{"formula": "tetragonal O3PbTi", "case": "under uniaxial strain of +3% in the [100] direction", "xc": "GW (G₀W₀@PBEsol)", "theoretical lowest direct bandgap [eV]": 4.561}